First-principles data

With PET-OMAD-S (machine-learned potential), we obtain for ordered Ga₀.₂₅Al₀.₇₅Sb (Pm, No. 6) a volume per atom of 29.0 Å³ per atom.